Calculated properties

SrPdSb (P-6m2, No. 187), +3% strain along the [1-100] axis, no transverse cell relaxation / HSE06 / lowest zone-center optical phonon frequency (negative if imaginary): 83.46 cm^-1
MgCd2HgS4 (P3m1, No. 156) / PBEsol / lowest zone-center optical phonon frequency (negative if imaginary): 27.31 cm^-1
AgHfPO5 (C2/c) / PBEsol / mass per unit volume: 6.261 g/cm^3 / mean nearest-neighbour distance: 1.740 angstrom / lattice parameter along the a axis: 7.203 angstrom / unit-cell edge length b: 8.608 angstrom / c: 7.665 angstrom / conventional-cell β: 117.5 deg
BaGaPO (P3m1) / HSE06 / calculated lowest direct bandgap: 2.487 eV
InAl5As3Sb3 (P3m1, No. 156), under biaxial strain of -1% in the (11-20) plane / PBEsol / atomic volume: 26.5 A^3/atom
CaLaAgSeTe2 (Cmcm, No. 63), at the lattice parameters of SrLaAgSeTe2 / PET-OMat-S (machine-learned potential) (remark: without LO-TO splitting) / highest optical phonon frequency at Γ: 149 cm^-1
Sc2HfInC (P4/mmm, No. 123) / LDA (VWN) / density of states N(E) averaged over approximately EF ± 0.2 eV: 0.411 states/eV per atom
SnHfSi2O8 (Cmmm, No. 65), at the lattice parameters of SnGeSi2O8 / r²SCAN / calculated lowest direct bandgap: 4.332 eV